Calculated properties

Crystal; Symmetry; Theory; Result
monoclinic UPaNa₂S₆; P2₁/c; r²SCAN; unsigned on-site spin magnetic moment (U, w/ SOC) 1.08 μ_B
monoclinic MnHgRb₂Br₆; C2/m; r2SCAN+U+rVV10; unsigned on-site spin magnetic moment (Mn, w/ SOC) 4.51 μ_B
orthorhombic PuK₂Br₅; Pnma; r2SCAN+U; "unsigned on-site spin magnetic moment (Pu, w/ SOC) 4.67 μ_B; total spin moment (SOC included) 4.86 μB per formula unit"
orthorhombic Pt₅PdMn₂; Pbam; r²SCAN; "unsigned on-site spin magnetic moment (Mn, w/ SOC) 4.05 μ_B; unsigned on-site spin magnetic moment (Pd, w/ SOC) 0.23 μ_B; unsigned on-site spin magnetic moment (Pt, w/ SOC) 0.18 μ_B; total spin moment (SOC included) 9.13 μB per formula unit"